1. SrBa$_{2}$B$_{2}$O$_{6}$ in No. 166: DFT (r2SCAN) calculated smallest direct gap 4.165 eV
2. Cd4ZnSe2Te3 in R3m, on the lattice of Hg4ZnSe2Te3: DFT (r2SCAN) (remark: without LO-TO splitting) highest optical phonon frequency at Γ 193 1/cm